First-principles data

Compound & Space group & Functional & Remark & Result \\
\hline
monoclinic NaYMgWO6 & P21 & r2SCAN & signs depend on the cell's orientation & e14 coefficient -0.01 C/m²; e16 coefficient 0.38 C/m²; e21 coefficient 0.61 C/m²; e22 coefficient 0.44 C/m²; e23 coefficient 0.43 C/m²; e25 coefficient -0.16 C/m² \\
Cu2InAlS4 & I-42m & r2SCAN & signs depend on the cell's orientation & e14 coefficient -0.26 C/m²; e36 coefficient -0.13 C/m² \\
triclinic BaAg2SiTeSe3 & P1 & r2SCAN+rVV10 and r2SCAN & signs depend on the cell's orientation & e11 coefficient 0.25 C/m²; e12 coefficient 0.03 C/m²; e13 coefficient 0.17 C/m²; e14 coefficient -0.01 C/m²; e15 coefficient 0.02 C/m²; e16 coefficient -0.03 C/m² \\
monoclinic PS3F & Pc & r2SCAN+rVV10 and r2SCAN & signs depend on the cell's orientation & e31 coefficient -0.01 C/m²; e32 coefficient -0.01 C/m²; e33 coefficient 0.08 C/m²; e35 coefficient -0.02 C/m² \\
orthorhombic SeO2 & P212121 & r2SCAN+rVV10 and r2SCAN & signs depend on the cell's orientation & e14 coefficient 0.13 C/m²; e25 coefficient 0.46 C/m²; e36 coefficient 0.61 C/m² \\